RbMnCrTe₂ in I4̄m2, no. 119 by r2SCAN -> average volume per atom 30.1 Å^3/atom
chalcopyrite Ga₀.₅Al₀.₅P by r²SCANh -> average volume per atom 20.4 Å^3/atom
BaLaCoO₄ in Cmmm, no. 65 by r2SCAN -> average volume per atom 13.8 Å^3/atom
beryllium carbonate in P3₁21, no. 152 by r²SCAN0 -> average volume per atom 8.5 Å^3/atom